r²SCAN+rVV10 on rescaled r²SCAN geometries predicts that Cl bound to the Pd vacancy in hexagonal palladium silicide (Pd₂Si) [P-62m] (of the inequivalent Pd sites the lowest, Cl surrounded by 6 Pd and 5 Si, displaced host Si) (remark: not checked against measurements) has a vacancy trapping energy of interstitial chlorine neglecting zero-point energy (positive when trapping is favorable) of 1.42 eV and a Cl–vacancy binding energy (relative to interstitial Cl, positive for attraction, with r2SCAN ZPE correction) of 1.43 eV.

r²SCAN+rVV10 on rescaled r²SCAN geometries gives Cl trapped at a vacancy of C in V2AlC [P63/mmc] (Cl next to 6 V) (remark: not checked against measurements) a vacancy trapping energy of interstitial chlorine neglecting zero-point energy (positive when trapping is favorable) of 2.16 eV and a Cl–vacancy binding energy (relative to interstitial Cl, positive for attraction, with r2SCAN ZPE correction) of 2.15 eV.

RPBE on rescaled r²SCAN geometries gives Cl bound to the C vacancy in tetragonal Ti₂CN [I4₁/amd] (Cl next to 6 Ti, 5 N and 7 C, with one N shifted from its own site onto an C site) (remark: not checked against measurements; the lowest interstitial has a host atom off its site, which may take a high barrier to reach; in the undisturbed crystal it would dissolve less, bind to vacancies much more strongly and perhaps move faster; the small cell strains the interstitial, raising its energy; the lone vacancy reconstructs, with one N atom moved from its own site to a site of C) a vacancy trapping energy of interstitial chlorine neglecting zero-point energy (positive when trapping is favorable) of 5.25 eV and a Cl–vacancy binding energy (relative to interstitial Cl, positive for attraction, with r2SCAN ZPE correction) of 5.25 eV.

PBEsol on rescaled r²SCAN geometries predicts that Cl trapped at a vacancy of Si in ZrSi2 [Cmcm] (the lowest of the inequivalent Si sites, Cl next to 10 Si and 4 Zr) (remark: not checked against measurements; includes the vacancy's move to another kind of site) has a vacancy trapping energy of interstitial chlorine neglecting zero-point energy (positive when trapping is favorable) of 3.80 eV and a Cl–vacancy binding energy (relative to interstitial Cl, positive for attraction, with r2SCAN ZPE correction) of 3.81 eV.